orthorhombic NbCuSiSb (Cmcm); r2SCAN+rVV10; volume per atom: 18 Å3/atom
monoclinic BiIn2Se5 (C2/m), nonmagnetic calculation; r2SCAN+rVV10; volume per atom: 26 Å3/atom